| crystal | symmetry | system | functional | remark | result |
|---|---|---|---|---|---|
| oxygen vacancy (V_O) in the vicinity of the β-Ga2O3(-201)/amorphous SiO2 interface | - | 2.9 Å into the β-Ga2O3 from interface 1, total charge +1, reaction: H in the O vacancy → the vacancy + H on a nearby anion | DFT-HSE06 | one path at one site in one model; not checked against measurements | activation energy of the forward reaction 2.14 eV; reverse reaction barrier 1.47 eV; reaction energy ΔEr (EFS − EIS) 0.66 eV |
| tetragonal HfSiO4 | I41/amd | F-vacancy pair (F_O–Vac_O), charge -2, spin 1/2, about Cs symmetry, nucleus: Hf with 7 O at 2.20 to 2.72 Å and 1 Si at 2.51 Å, with the most spin | r2SCAN on HSE06 geometries | - | Voronoi atomic spin population ρ 0.423 electrons |
| a-HfO2 with 6.7 surface OH sites per nm² | - | band of the antisymmetric Hf-O stretch of OH bonded to two Hf (the lower in wavenumber of 2 such; one mode per cell) at the reacting site before the step O-HfCl3* + H2O → O-HfCl2(OH)* + HCl (earlier: HfCl4 binds at O-H and loses Cl as HCl), supercell cross-section 1.2 nm² | rev-vdW-DF2 | such values missed their lab check in r2SCAN+rVV10; one small patch, and a learned potential made the glass | vibrational frequency in the harmonic approximation 500 1/cm |
| the aqueous cleavage of the Si-O bond of Si(OH)3-OGe(OH)3 (a cluster model of SiGe's oxide) by HF with HCl | - | 3 further explicit waters, etchant at 1 mol/L, its parts already together, associative path | ωB97M-V/C-PCM//B3LYP-D4 | this method missed its lab check; the change with temperature is unreliable | lg(k/s⁻¹) per bond from Eyring theory at 80 °C and c(preassociated etchant) = 1 mol/L 2.1 |